Calculated properties

Within GGA-PBEsol, Mg and Hf co-doped wurtzite Al0.67Sc0.33N (4.17% and 4.17% of cation sites, respectively) (unstressed single-domain crystal, disorder represented by a single Al28Sc16Hf2Mg2N48 quasirandom cell) (remark: not checked against measurements) is found to have a piezoelectric constant e33 of 2.96 C/m², a piezoelectric constant e31 of -0.79 C/m², a piezoelectric constant e15 of -0.23 C/m² and a piezoelectric constant e31,f of a clamped film of -3.27 C/m².
Within HSE06 hybrid DFT, NiRhAs (P4/nmm, #129) (at the r2SCAN equilibrium geometry) is found to have a product ρλ of resistivity and mean free path (constant mean free path, along a) of 27.7 ×10⁻¹⁶ Ω m², a product ρλ of resistivity and mean free path (constant mean free path, along c) of 39.3 ×10⁻¹⁶ Ω m² and a product ρλ of resistivity and mean free path (constant mean free path, from the conductivity's mean over directions) of 30.7 ×10⁻¹⁶ Ω m².
BN(C(CH3)(NCH(CH3)2))(CH(CH3)2) bound to the (111) facet of Cu was studied in optB88-vdW//rev-vdW-DF2 (remark: the same calculation in rev-vdW-DF2 missed its lab check), where its formation energy (against BH3(g), NH3(g), CH4(g) and H2(g)) equals 4.75 eV.
Within rev-vdW-DF2//r²SCAN+rVV10, initially clean diamond(100)-(2×1) with symmetric dimers after adsorption of 19.8 H atoms per nm² (1.01 nm² surface cell) (remark: a rebuilt layer, which a real surface needn't reach; r2SCAN+rVV10 missed its lab check on level shifts; r2SCAN+rVV10's magnetism here may be an artefact) is found to have a shift of the vacuum level from the unmodified surface (against the potential deep in the slab) of -2.76 eV.
Within r²SCAN + defect scattering theory, Si vacancy in OsSi (Pm-3m) (remark: not checked against measurements; may not be converged with the cell's size; spin-orbit coupling would change it) is found to have a residual resistivity in the dilute limit of 8.53 μΩ cm per at.%.
Within ωB97M-V//ωB97X-D3(BJ), the gas-phase reaction Ru(EtCp)(dmpd) + Si(OH)4 → Ru(OSi(OH)3)(dmpd) + EtCpH (second reactant: a molecular model of a silanol, in a model with no Si-H; surface modeled: silica; EtCpH: 1-ethylcyclopentadiene, dmpd: 2,4-dimethylpentadienyl) (remark: not checked against measurements; the saddle lies below the separated products; part of the path wasn't followed, so the barrier may be higher) is found to have an activation enthalpy at 298 K (from separated reactants, singlet path) of 152.4 kJ/mol.
an O vacancy in the near-interface region of crystalline monoclinic HfO2(001) on amorphous SiO2 (1.5 Å into the monoclinic HfO2 layer from interface 1, 3-fold coordinated by Hf) was studied in HSE06 hybrid DFT (remark: one site in one model; one charge is only metastable; this method missed its lab check), where its transition level above valence band of monoclinic HfO2 (-1/-2) equals 5.89 eV, its transition level below conduction band of monoclinic HfO2 (-1/-2) equals -0.21 eV, its transition level above valence band of amorphous SiO2 (-1/-2) equals 6.44 eV and its transition level below conduction band of amorphous SiO2 (-1/-2) equals 1.03 eV.
Within PBEsol on rescaled r²SCAN geometries, a free-standing 0.92 nm diameter [100] nanowire of Al3Sc (Pm-3m) (16 atoms per repeat, as Al12Sc4) (remark: not checked against measurements) is found to have an excess energy over the bulk crystal (0 K) of 0.828 eV/atom and an excess energy per nominal surface area (0 K) of 1.81 J/m².
Within r²SCAN ΔSCF on r²SCAN+rVV10 geometries, a C atom (in C2H6NSn; bonded to 3 H and N; one of 2 alike) of the adsorbed product of the step O-H* + (O)2Sn(NMe2)2* → (O)3Sn(NMe2)* + HNMe2 (earlier: Sn(NMe2)4 binds at O-H and loses NMe2 as HNMe2, then the grafted group loses NMe2 as HNMe2 to another O-H) on amorphous SiO2 surface with OH at an areal density of 4.1 nm⁻² (adsorption density 0.69 nm⁻²) (remark: its lab check passed, but had no case like this; one small patch, and a learned potential made the glass; the surface is metastable, as it has a lower form; the product may have lower forms) is found to have a core-level C 1s binding energy (from the vacuum level of the adsorbate-free surface, calibrated to one measured line) of 291.31 eV.
An O atom (of a hydroxyl; neighbours Zn at 2.00 Å (which has 4 O), Zn at 2.01 Å (4 O), Zn at 2.06 Å (4 O); H at 0.998 Å; 1.0 Å from the defect) at interstitial H (charge -1; as a hydroxyl; nearest metals Zn at 2.4 Å, Zn at 2.4 Å, Zn at 2.5 Å, Zn at 2.5 Å and Ga at 2.6 Å) in InGaZnO4 (amorphous, low density, 4.75 g/cm³) was studied in LAK ΔSCF on r²SCAN geometries (remark: a learned potential made the glass; it may ionize in a larger cell; metals trap two of the electrons, and in HSE06 such forms are almost never as stable as charge +1; without the cell's charged background, about 0.2 eV higher per unit of positive charge), where its core-level O 1s binding-energy shift (relative to its element's mean in the defect-free film) equals 1.09 eV.
Within HSE06 hybrid DFT, a vacant oxygen site in m-ZrO2 (4-coordinate O site, mean O–Zr bond length 2.21 Å, spin-only moments 0 μB (charge 0) and 1 μB (charge -1)) (remark: such values missed their lab check) is found to have a relaxation energy (charge 0, from the geometry of charge -1) of 0.70 eV, a Huang Rhys factor (charge 0, from the geometry of charge -1) of 15, an effective phonon energy (charge 0, along the 0/-1 configuration coordinate) of 38 meV and an effective phonon energy (charge -1, along the 0/-1 configuration coordinate) of 36 meV.
A vacant calcium site in Al4Ca (I4/mmm, #139) was studied in RPBE (remark: the same calculation in r2SCAN missed its lab check on diffusion in compounds; a lower path may exist), where its migration barrier (in the basal plane) equals 2.59 eV and its activation energy of diffusion, formation plus migration (in the basal plane, stoichiometric crystal at 300 °C) equals 3.04 eV.
Within r²SCAN on HSE06 geometries, N on O's site next to interstitial F in bixbyite In2O3 (Ia-3) (charge -1, spin 1/2, about C1 symmetry, nucleus: In with 1 N at 2.13 Å and 5 O at 2.18 to 2.23 Å, 2.13 Å from the atom with the most spin) (remark: a lower, rearranged state exists; the isotropic part lacks core polarization) is found to have an isotropic ¹¹⁵In hyperfine coupling a of -206 MHz and an axial ¹¹⁵In hyperfine coupling b (A∥ = a + 2b) of -2.24 MHz.
Within r2SCAN meta-GGA, a cobalt interstitial defect in zinc blende AlAs (F-43m, #216) is found to have a distance from the Co atom to its nearest neighbour, Al (charge +1) of 2.52 Å.
The reaction CH3O3S* + H2O → MeSO3H + OH* at a full inhibitor layer of methanesulfonic acid (bound by MeSO3H + NH2* → CH3SO3* + NH3; 3.4 per nm²) on amorphous Si3N4 film surface with NH2 and NH site densities of 4.3 and 4.3 nm⁻², respectively (lateral cell area 1.16 nm², under 10 Pa of gas) was studied in transition-state theory on optB88-vdW//r²SCAN+rVV10 (remark: r2SCAN+rVV10 missed its lab check on layers' densities and losses; its edge-sharing tetrahedra may be unusually reactive; one patch of a glass that a learned potential made; the loss may only thin the layer; the slab has a lower form), where its log10 of the net rate per site in s⁻¹, ignoring competing reactions (150 °C) equals -13.3, its log10 of the net rate per site in s⁻¹, ignoring competing reactions (250 °C) equals -10.7, its log10 of the net rate per site in s⁻¹, ignoring competing reactions (350 °C) equals -8.8 and its log10 of the net rate per site in s⁻¹, ignoring competing reactions (450 °C) equals -7.5.
Within r²SCAN + a Boltzmann-Landauer line model, a polycrystalline bcc W interconnect line with no liner (trench AR 2, 295 K, non-specular walls, grains one line-width long) (remark: not checked against measurements; some of the line model's inputs missed their lab checks) is found to have a total resistivity (8 nm wide trench) of 32.1 μΩ cm, a total resistivity (10 nm wide trench) of 26.6 μΩ cm, a total resistivity (15 nm wide trench) of 19.4 μΩ cm, a total resistivity (20 nm wide trench) of 15.7 μΩ cm and a total resistivity (50 nm wide trench) of 9.17 μΩ cm.